Simulation summary

Q: What does MS1 give for CrCo₂PdN (space group P4/mmm, No. 123)?
A: The atomic volume is 11.3 Å³ per atom.